Computed values

* BrITi (No. 156): r2SCAN+D4 volume 30.3 Å³/atom
* Ba2Cu2Se3 (No. 12): DFT (r2SCAN) volume 25.6 Å³/atom
* Ba2MoPdTe4 (No. 1): DFT (r2SCAN) volume 34.7 Å³/atom
* Fe3Pd2Pt (No. 65): DFT (r2SCAN) volume 13.8 Å³/atom
* KTP-type FNaO4PV: r2SCAN+U volume 13.0 Å³/atom
* Al3Sb3Si4 (No. 166): r2SCAN+rVV10 volume 24.0 Å³/atom
* As4BaGa2La2 (No. 2): DFT (r2SCAN) volume 27.9 Å³/atom
* InN5Y4 (No. 166): r2SCAN+rVV10 volume 14.1 Å³/atom
* Te5Ti4 (No. 11): r2SCAN+rVV10 volume 24.1 Å³/atom
* Al2Mg2O5 (No. 2): DFT (r2SCAN) volume 9.5 Å³/atom
* CaSb (No. 189), spin-unpolarized: DFT (r2SCAN) volume 32.6 Å³/atom
* AcMn2P2 (No. 139): DFT (r2SCAN) volume 19.6 Å³/atom
* CaFe3 (No. 99): DFT (r2SCAN) volume 18.8 Å³/atom
* BePtSe3 (No. 156): r2SCAN+rVV10 volume 19.6 Å³/atom
* CrHfO7Ti (No. 2): r2SCAN+rVV10 volume 12.3 Å³/atom
* CrNiO2 (No. 11): r2SCAN+U volume 11.0 Å³/atom